reaction Al(C2H5)2(Cp)* → Al(C2H5)(Cp)* + C2H5* on Al-terminated NiAl(100) / harmonic transition-state theory on optB88-vdW//rev-vdW-DF2 (remark: the same calculation in rev-vdW-DF2 missed its lab check on barriers) / log10 γ at 300 °C, γ = reaction probability per gas-surface collision: 0.0
elementary step Ir(CH$_{2}$CHCH$_{2}$)$_{3}$* → Ir(CH$_{2}$CHCH$_{2}$)$_{2}$(CH$_{2}$CCH$_{2}$)* + H* on O-covered Ir(111) with 5.0 preadsorbed O atoms per nm², simulation cell of 1.61 nm² in the surface plane / harmonic transition-state theory on RPBE//rev-vdW-DF2 (remark: any barrier to entering the layer is left out; may be too fast, as any rise to the separated fragments isn't counted) / log10 γ (reaction probability per gas-phase collision with the surface, no blocking by the layer, 300 °C): -10.7
elementary step CH$_{3}$CH$_{2}$I* → CH$_{3}$CHI* + H* on C$_{6}$H$_{6}$-covered Mo(110) with 1.7 preadsorbed C$_{6}$H$_{6}$ per nm², simulation cell of 1.75 nm² in the surface plane / harmonic transition-state theory on RPBE//rev-vdW-DF2 (remark: any barrier to entering the layer is left out; only an estimate, as no saddle converged; may be too fast, as any rise to the separated fragments isn't counted; a reactant or product has no intact minimum; further bonds break past the saddle) / log10 γ (reaction probability per gas-phase collision with the surface, no blocking by the layer, 300 °C): -8.1
reaction Pt(CH3)2(CO)2* → Pt(CH3)2(CO)* + CO* on Si-terminated PtSi(011) (axes b < a < c) precovered with 2.5 H per nm², simulation cell of 1.58 nm² in the surface plane / harmonic transition-state theory on rev-vdW-DF2 (remark: this method missed its lab check on clean surfaces' barriers; only an estimate, as no saddle converged; may be too fast, as any rise to the separated fragments isn't counted) / log10 γ (reaction probability per gas-phase collision with the surface, no blocking by the layer, 300 °C): 0.0
SiH$_{4}$(ads) → SiH$_{3}$(ads) + H(ads) on MoSi$_{2}$(112) (tetragonal, Si termination, Cl precoverage 4.8 nm⁻²), simulation cell of 1.24 nm² in the surface plane / harmonic transition-state theory on rev-vdW-DF2 (remark: this method missed its lab check on clean surfaces' barriers; the saddle has no imaginary mode on a rigid slab; any barrier to entering the layer is left out) / log10 γ (reaction probability per gas-phase collision with the surface, no blocking by the layer, 300 °C): -3.5
the reaction HCOOH* → CHOH* + O* on Rh(111) precovered with 1.3 hfac per nm², 1.57 nm² cell, hfac: hexafluoroacetylacetonate / harmonic transition-state theory on RPBE//rev-vdW-DF2 (remark: the barrier may be too high, as the path starts above the reactants' lowest state; any barrier to entering the layer is left out) / log10 γ (reaction probability per gas-phase collision with the surface, no blocking by the layer, 300 °C): -15.4
O$_{2}$* → 2 O* on Ru(10$\bar{1}$5) with 2.4 nm⁻² of preadsorbed Me-amd, 1.69 nm² cell, Me-amd: N,N'-dimethylacetamidinate / harmonic transition-state theory on optB88-vdW//rev-vdW-DF2 (remark: the same calculation in rev-vdW-DF2 missed its lab check on clean surfaces' barriers; any barrier to entering the layer is left out) / log10 γ (reaction probability per gas-phase collision with the surface, no blocking by the layer, 300 °C): 0.0
the reaction Ti(CH3)Cl3* → TiCl3* + CH3* on Si-terminated C54-TiSi2(111) precovered with 17.6 H per nm², 1.36 nm² cell / harmonic transition-state theory on RPBE//rev-vdW-DF2 (remark: the layer has a lower arrangement that the search missed; the barrier may be far too high, as the path may not begin at the reactant's lowest pose; the surface itself rearranges; the layer rearranges into a higher form than its reference, and a lower one may exist; the search may have missed a lower arrangement of the layer; may include a further rebuilding of the surface; only an estimate, as no saddle converged; may be too fast, as any rise to the separated fragments isn't counted) / log10 γ (reaction probability per gas-phase collision with the surface, no blocking by the layer, 300 °C): -23.2
reaction AlCl3* → AlCl2* + Cl* on Al-terminated γ-TiAl(110) precovered with 3.7 CH3CH(CH3)O per nm², simulation cell of 1.37 nm² in the surface plane / harmonic transition-state theory on RPBE//rev-vdW-DF2 (remark: the layer rearranges into a higher form than its reference, and a lower one may exist; the search may have missed a lower arrangement of the layer; any barrier to entering the layer is left out; no saddle, as the path falls straight to the products; may be too fast, as any rise to the separated fragments isn't counted) / log10 γ (reaction probability per gas-phase collision with the surface, no blocking by the layer, 300 °C): -11.6
the reaction CoCp(CO)2* → Co(cyclo[CCHCHCHCH])(CO)2* + H* on Co/Si-terminated CoSi(100) precovered with 14.1 Si per nm², 1.56 nm² cell / harmonic transition-state theory on optB88-vdW//rev-vdW-DF2 (remark: the same calculation in rev-vdW-DF2 missed its lab check on clean surfaces' barriers; the barrier may be too high, as the path starts above the reactants' lowest state; the surface itself rearranges; may be too fast, as any rise to the separated fragments isn't counted) / log10 γ at 300 °C, γ = reaction probability per gas-surface collision: -4.3
the reaction SiH3CH3* → SiH2CH3* + H* on Si-terminated NbSi2(10-12) precovered with 9.1 Cl per nm², 1.53 nm² cell / harmonic transition-state theory on optB88-vdW//rev-vdW-DF2 (remark: the same calculation in rev-vdW-DF2 missed its lab check on clean surfaces' barriers; the layer has a lower arrangement that the search missed; the surface itself rearranges; the layer rearranges into a higher form than its reference, and a lower one may exist; the search may have missed a lower arrangement of the layer; may include a further rebuilding of the surface; the barrier may be far too high, as the top wasn't joined to the reactant; getting through the layer probably has a higher barrier; no saddle, as the path falls straight to the products) / log10 γ (reaction probability per gas-phase collision with the surface, no blocking by the layer, 300 °C): -6.5
the reaction SiH3N(CH3)2* → N(CH3)2* + SiH3* on Si-terminated CoSi2(111) precovered with 3.6 CO per nm², 1.12 nm² cell / harmonic transition-state theory on optB88-vdW//rev-vdW-DF2 (remark: the same calculation in rev-vdW-DF2 missed its lab check on clean surfaces' barriers; a lower path may have been missed; any barrier to entering the layer is left out; may be too fast, as any rise to the separated fragments isn't counted) / log10 γ (reaction probability per gas-phase collision with the surface, no blocking by the layer, 300 °C): -3.7
the reaction Ru(C6H6)(chd)* → Ru(cyclo[CH2CHCHCHCHCH])(C6H6)* + H* on Al-terminated RuAl(100) precovered with 14.9 Al per nm², 1.61 nm² cell, chd: 1,3-cyclohexadiene / harmonic transition-state theory on RPBE//rev-vdW-DF2 (remark: the barrier may be too high, as the path starts above the reactants' lowest state; the layer is metastable; the barrier may be too low, as DFT didn't follow the whole path; may be too fast, as any rise to the separated fragments isn't counted) / log10 γ at 300 °C, γ = reaction probability per gas-surface collision: -14.9
the reaction SiH4* → SiH3* + H* on Si-terminated tetragonal WSi2(112) precovered with 14.5 Si per nm², 1.24 nm² cell / harmonic transition-state theory on r²SCAN+rVV10//rev-vdW-DF2 (remark: the same calculation in rev-vdW-DF2 missed its lab check on clean surfaces' barriers; the surface itself rearranges; the layer rearranges into a lower form than its reference; the search may have missed a lower arrangement of the layer) / log10 γ at 300 °C, γ = reaction probability per gas-surface collision: -2.0
reaction NiCp2* → Ni(Cp)* + (Cp)* on Ni/Si-terminated NiSi(111) precovered with 7.8 Ni per nm², simulation cell of 1.54 nm² in the surface plane / harmonic transition-state theory on optB88-vdW//rev-vdW-DF2 (remark: the same calculation in rev-vdW-DF2 missed its lab check on clean surfaces' barriers; may be too fast, as any rise to the separated fragments isn't counted) / log10 γ at 300 °C, γ = reaction probability per gas-surface collision: 0.0
the reaction C2H2* → 2 CH* on Al/Co-terminated CoAl(110) precovered with 4.4 CO per nm², 0.91 nm² cell / harmonic transition-state theory on r²SCAN+rVV10//rev-vdW-DF2 (remark: the same calculation in rev-vdW-DF2 missed its lab check on clean surfaces' barriers; any barrier to entering the layer is left out; the slab's lower magnetic state isn't used) / log10 γ (reaction probability per gas-phase collision with the surface, no blocking by the layer, 300 °C): 0.0